Calculated properties

An isolated sheet of ordered CrBr0.5Cl2.5 was studied in DFT-PBE (remark: doubtful: it includes the strain energy of another functional's geometry), where its mixing energy relative to isostructural CrCl3 and CrBr3 sheets equals 1.577 meV/atom. Within SevenNet-l3i5 (machine-learned potential), an isolated sheet of ordered CrBr2.5Cl0.5 (remark: doubtful: the cell and its end members may not have kept one structure) is found to have a mixing energy relative to isostructural CrCl3 and CrBr3 sheets of 4.993 meV/atom. A sheet of CrBr2Cl was studied in DFT (r2SCAN) (remark: doubtful: it includes the strain energy of another functional's geometry), where its mixing energy relative to isostructural CrCl3 and CrBr3 sheets equals 2.826 meV/atom.